Compound & Space group & System & Method & Result \\
\hline
(1 0 1)-oriented ordered TiIn$_{0.8}$Al$_{0.2}$ surface & P4/mmm & 8.7 Å thin film & r2SCAN+rVV10 & WF 3.73 eV \\
Hf$_4$Pt$_3$Au intermetallic & Pm & point defect $\mathrm{Hg_{Au}}$, 1/4 substitution & r2SCAN+rVV10 & density of states within about 0.4 eV of the Fermi energy 0.571 states/eV per atom \\